Calculated properties

Q: What does r2SCAN+rVV10 on r2SCAN geometries give for (111) cleavage with H occupying interstitial sites on the fracture plane in aluminum (Fm-3m) (4.84 H per nm² or 1 per 3 primitive cells of the plane, neutral cell, cut between atomic planes 2.30 Å apart) (remark: not checked against measurements)?
A: The change in unrelaxed cleavage energy per H atom with respect to the pristine crystal is -0.51 eV, the σ_max of the rigid traction–separation curve (estimated at the r²SCAN peak position) is 11.0 GPa and the relative change in peak traction compared with the pure crystal, estimated at the r2SCAN peak opening is -22.0 %.